Calculated properties

| Compound | Space group | Case | Theory | Remark | Result |
|---|---|---|---|---|---|
| reaction Al(N(CH3)2)(MeCp)* → Al(N(CH3)2)* + (MeCp)* on Al-terminated D023-ZrAl3(110) | - | - | harmonic transition-state theory on r2SCAN+rVV10//rev-vdW-DF2 | the same calculation in rev-vdW-DF2 missed its lab check on barriers | log10 of the forward rate constant in s⁻¹ (200 °C) 5.4; log10 of the forward rate constant in s⁻¹ (300 °C) 6.7; log10 of the forward rate constant in s⁻¹ (400 °C) 7.6; log10 of the backward rate constant in s⁻¹ (300 °C, per site at unit coverages) 10.3 |
| OH/H-terminated Ge(100)-(2×1), one OH and one H per dimer with the OH all on one side of the row, with 1.6 OH per nm² replaced by F | - | reaction OH(surface) + HF(g) → F(surface) + H2O(g), 1.28 nm² surface cell | HSE06//r2SCAN+rVV10 | r2SCAN+rVV10 missed its lab check on metals | mean reaction energy (from zero up to this coverage) -0.29 eV; mean reaction energy (from 0.8 per nm² up to this coverage) -0.29 eV |
| zinc blende GaN with Be on 8.33% of the cation sites and Si on 8.33% of the cation sites | - | stress-free, one quasi-random Ga40Be4Si4N48 cell | PBEsol | not checked against measurements | energy relative to the wurtzite phase -10.5 meV per formula unit |
| atomic Ca incorporated interstitially in silicon-rich a-SiN:H ([H] = 13 at.%) | - | average of the lowest-energy sites of the cells | HSE06 on r2SCAN geometries | not checked against measurements; the glass is a bond-switching model; a charge between them is left out, as it didn't stay on the guest | transition level above valence band (+2/0) 1.57 eV |
| bare (0001) face of beta-Si3N4 | - | C atom (in C12H9Co2O6; bonded to 2 C and 2 Co) of reacted dicobalt hexacarbonyl tert-butylacetylene (split into C12H9Co2O6 (on N and Si) and H (on N)), coverage 0.67 × 10¹⁴ cm⁻² | PBEsol ΔSCF on r2SCAN+rVV10 geometries | its lab check passed, but had no case like this; the surface is metastable, as it has a lower form; other products may be lower | core-level C 1s binding energy (from the vacuum level of the adsorbate-free surface, calibrated to one measured line) 289.69 eV |
| α-Al2O3 | R-3c | C on Al's site next to Mg on Al's site, charge -1, spin 1/2, about C1 symmetry, nucleus: Al with 6 O at 1.82 to 2.12 Å, 3.18 Å from the atom with the most spin | DD-PBE0 on HSE06 geometries | - | quadrupole coupling eQVzz/h of ²⁷Al 5.51 MHz; net spin on the atom (in its Voronoi cell) 0.009 electrons |
| inward diffusion of O at the Ir(111) surface | - | 1.7 O atoms/nm², from its most stable site up to 2.15 Å deep to that 2.15 to 4.3 Å deep | RPBE on rescaled rev-vdW-DF2 geometries | not checked against measurements; magnetic, but relaxed without spin; the saddle leads to a state with a displaced host atom; not the effective barrier, as the route passes a lower minimum that would trap the atom | energy of the saddle point relative to the starting site (without zero-point energy) 2.98 eV |
| 4H-SiC(11-20) with an overlayer of SiO2 | - | Si on C's site (charge 0; 2.0 Å into the 4H-SiC from the interface; nearest its centre are Si at 0.0 Å, C at 2.0 Å and Si at 2.2 Å) in a stack | PBEsol on HSE06 geometries | atoms' shifts narrowly missed their lab check; one small model of the interface | initial-state C 1s binding-energy shift caused by the defect (one atom 3.0 Å from the defect's centre, the lower in value of 2 sorts there) -0.41 eV; initial-state C 1s binding-energy shift caused by the defect (one atom 3.0 Å from the defect's centre, the higher in value of 2 sorts there) -0.28 eV; initial-state Si 2p binding-energy shift caused by the defect (one atom 3.1 Å from the defect's centre, the lower in value of 2 sorts there) -0.08 eV; initial-state Si 2p binding-energy shift caused by the defect (one atom 3.1 Å from the defect's centre, the higher in value of 2 sorts there) 0.42 eV; initial-state C 1s binding-energy shift caused by the defect (one atom 3.1 Å from the defect's centre) 0.12 eV; initial-state Si 2p binding-energy shift caused by the defect (one atom 3.2 Å from the defect's centre) 0.12 eV |
| hydroxylated m-ZrO2(-111) (4.5 bridging OH nm⁻²) | - | reaction O-H* + O-Hf(NMe2)3* → (O)2Hf(NMe2)2* + HNMe2 (later ligand exchange; following O-H* + Hf(NMe2)4 → O-Hf(NMe2)3* + HNMe2; the grafted Hf is bonded to two O of the surface), 1.33 nm² surface cell | RPBE//r2SCAN+rVV10 | r2SCAN+rVV10 missed its lab check on barriers; may be largely strain | activation barrier (largest rise from a minimum to a saddle) 0.89 eV; reverse barrier (largest rise from a minimum to a saddle) 1.07 eV |
| Si2N2O | Cmc21 | Sc on Si's site, charge +1, spin 1, about C1 symmetry, nucleus: N with 2 Si at 1.75 to 1.76 Å and 1 Sc at 2.17 Å, with the most spin | PBEsol on HSE06 geometries | - | isotropic ¹⁴N hyperfine coupling a 6.66 MHz; axial ¹⁴N hyperfine coupling b (A∥ = a + 2b) 12.3 MHz; quadrupole coupling eQVzz/h of ¹⁴N 2.81 MHz; net spin on the atom (in its Voronoi cell) 0.555 electrons |
| bare (110) surface of In0.5Ga0.5As | - | etch step *AsH2 + *AsH → *As + AsH3(g) (AsH3 forming from AsH2 and a neighbouring AsH; once the site has reacted with 3 HCl), 1.46 nm² surface cell | r2SCAN+rVV10 | not checked against measurements; other bonds change too; the alloy is an ordered stand-in; the initial surface may have a lower form; the product's form varies between like surfaces | reaction energy (to the separated products) 0.57 eV |
| WS2 multilayer of 6 layers in the AbA BcB CaC BcB AbA BcB stacking order | - | stacking notation starts at the bottom, capitals mark anions | HSE06 on r2SCAN+rVV10 geometries | not checked against measurements | share of the valence band maximum on layer 6 from the bottom 2 %; conduction band minimum relative to the vacuum above (at K) -3.850 eV; share of the conduction band minimum on layer 1 from the bottom 0.00 %; share of the conduction band minimum on layer 2 from the bottom 0.00 %; share of the conduction band minimum on layer 3 from the bottom 0.00 %; share of the conduction band minimum on layer 4 from the bottom 0.00 % |
| bare Ru(0001) | - | band of the rock of CH3 bonded to In (the higher in wavenumber of 2 such; one mode per cell) at the reacting site after the step InMe3 → InMe2* + Me*, 1.0 nm² cell | r2SCAN+rVV10 | such values missed their lab check in r2SCAN+rVV10; the product may have lower forms | harmonic wavenumber 713 cm-1; harmonic wavenumber with D in place of H 539 cm-1 |
| α-quartz SiO2(10-10) with 7.6 vicinal silanols per nm² | - | surface O atom (bonded to H and Si, and to Ga of the adsorbate; donating an H bond to O; level with the adsorbate-free surface's top heavy atom) beside intact adsorbed GaMe3, coverage 0.76 per nm² | HSE06 ΔSCF on r2SCAN+rVV10 geometries | its lab check passed, but had no case like this | core-level O 1s binding energy (from the vacuum level of the adsorbate-free surface, calibrated to one measured line) 538.42 eV; core-level O 1s binding-energy shift (relative to the substrate's own line) 0.33 eV |
| tantalum mononitride | P-62m, hexagonal | nickel substitutional on nitrogen (Ni_N), element-rich limits at μi = μi(pure element) or where a vacancy formation energy reaches zero, other compounds neglected | r2SCAN | not checked against measurements; may not be converged with the cell's size | solution energy (Ta-rich, Ni from bulk Ni) 3.80 eV; solution energy (N-rich, Ni from bulk Ni) 6.50 eV |
| rhodium adatom on palladium (111) | - | - | RPBE | the same calculation in r2SCAN+rVV10 missed its lab check on metal adatoms; the slab's magnetism may be an artefact | adsorption energy from the free atom (negative if bound) -3.132 eV |
| clean Cu(111) | - | intact adsorbed SiH3(NMe2), coverage 1.14 × 10¹⁴ cm⁻² | r2SCAN on r2SCAN+rVV10 geometries | - | work function with the adsorbate 3.84 eV |
| interstitial O in amorphous In-Ga oxide (In:Ga = 1:2) | - | at a site where it rests at charge 0 as a peroxide ion, with O bonded to Ga at 1.91 Å, Ga at 1.94 Å, and O bonded to Ga at 1.99 Å, Ga at 2.03 Å | r2SCAN | a learned potential made the glass; not checked against measurements, and a related check on crystals missed; a single hole may be bound too weakly; one site in one model; includes a lasting rearrangement of the glass | transition level below conduction band (0/-1) 0.75 eV; transition level above valence band (0/-1) 1.11 eV |
| amorphous In-Zn-O with In:Zn = 1:3 | - | O atom (bonded to 2 In and 2 Zn; 2.56 Å from the defect) at an O vacancy holding one H (charge -1; as H on metal; the missing O was bonded to 1 In and 3 Zn; nearest metals In at 1.5 Å, Zn at 1.8 Å, Zn at 1.9 Å, Zn at 2.2 Å and In at 3.3 Å) | r2SCAN | such values missed their lab check; a learned potential made the glass; it may ionize in a larger cell; metals trap two of the electrons, and in HSE06 such forms are almost never as stable as charge +1 | quadrupole coupling C_Q of ¹⁷O -1.72 MHz; field-gradient asymmetry η 0.29 |
| m-phase ZrO2(010) film between TiN(001) contacts | - | Ti atom (bonded to 4 N at 2.04 to 2.14 Å and 1 O at 2.23 Å; 3.3 Å from the defect's centre; in the electrode's outer plane) at Al on N's site (2.4 Å into the monoclinic ZrO2(010) from the electrode's outer plane) in a stack | r2SCAN | one small model of the interface; the stack has a lower, rebuilt form; includes a wider rearrangement of the stack; atoms move off their sites; the stack's own moments are left out | Bader charge of Ti (ground state) 1.56 e |
| HNMe2 adsorbed on diamond(111), with one H on each top C atom | - | coverage 1.14 per nm², intact | r2SCAN+rVV10 | - | shortest nonbonded distance from adsorbate N to surface H 2.69 Å |
| cyclic surface species [C(CHC)CCHCHCH] on the Al termination of Ni2Al3(10-11) | - | - | r2SCAN+rVV10//rev-vdW-DF2 | the same calculation in rev-vdW-DF2 missed its lab check | formation energy (against CH4(g) and H2(g)) 8.38 eV |
| amorphous Ga-Zn-O with Ga:Zn = 2:1 | - | H atom (of a hydroxyl; nearest O at 1.008 and 1.65 Å; its O has Ga at 2.00 Å (which has 4 O), Zn at 2.01 Å (4 O), Ga at 2.19 Å (3 O)) at interstitial H (charge -1; as a hydroxyl; nearest metals Ga at 2.5 Å, Zn at 2.5 Å, Ga at 2.5 Å, Ga at 2.7 Å and Ga at 2.8 Å) | LAK on r2SCAN geometries | such values missed their lab check, which had only other elements; a learned potential made the glass; metals trap two of the electrons | quadrupole coupling C_Q of ²H 0.174 MHz; field-gradient asymmetry η 0.10 |
| Mn at the Σ9 symmetric tilt GB in bcc Mo with boundary plane (221) and tilt axis [1-10] | - | on Mo sites, solute coverage 3.36 atoms/nm² | r2SCAN | the functionals differ on the solute's moment | magnetic moment of the Mn solute 2.29 μB |